HfPt6Al (P4/mmm)
functional: r²SCAN
plasma frequency: 3.52 eV
rms Fermi velocity: 3.90 ×10⁵ m/s
resistivity times mean free path: 17.2 ×10⁻¹⁶ Ω m²
lowest plasma frequency: 3.40 eV
highest plasma frequency: 3.58 eV
resistivity times mean free path along best axis: 16.7 ×10⁻¹⁶ Ω m²

GaSnSe (R-3m)
functional: r2SCAN+rVV10
plasma frequency: 2.12 eV
rms Fermi velocity: 4.85 ×10⁵ m/s
resistivity times mean free path: 60.2 ×10⁻¹⁶ Ω m²
lowest plasma frequency: 1.20 eV
highest plasma frequency: 2.45 eV
resistivity times mean free path along best axis: 48.4 ×10⁻¹⁶ Ω m²